Calculated properties

In6NP5 (Pmm2), Fe substituting for In (site 4 of 4), 1 in 12 by r2SCAN → substitution energy 1.16 eV
Al7P2As3Sb2 (R3m), C substitutional on P (site 2 of 2), 1 in 8 by optPBE-vdW (remark: doubtful: it includes the strain energy of another functional's geometry) → substitution energy 2.15 eV
MgCdSSe (Cm), Na substitutional on Mg (next to 1 S and 3 Se), 1 in 8 by HSE06 (remark: doubtful: it includes the strain energy of another functional's geometry) → substitution energy 2.58 eV
4H-silicon carbide, Re substitutional on Si (site 1 of 2), 1 in 16 by LDA (remark: doubtful: it includes the strain energy of another functional's geometry) → substitution energy 4.84 eV